Computed values

Crystal & System & Method & Remark & in-plane infrared intensity Ix + Iy per cell [km/mol] \\
\hline
α-cristobalite SiO2(101) with a single-silanol density of 4.9 nm⁻² & band of the symmetric Hf-N stretch of N bonded to two C and Hf (mixed with the rock of CH3 bonded to N; symmetric N-C stretch of CH3 bonded to N; one mode per cell) at the reacting site after the step Zn-O-H* + Hf(NMe2)4 → Zn-O-Hf(NMe2)3* + HNMe2 (earlier: ZnMe2 binds at O-H and loses Me as CH4, then H2O replaces the grafted group's Me with OH, releasing CH4), cell area 1.6 nm² & PBEsol & not checked against measurements; the product may have lower forms; rough, from few k-points & 6.4 \\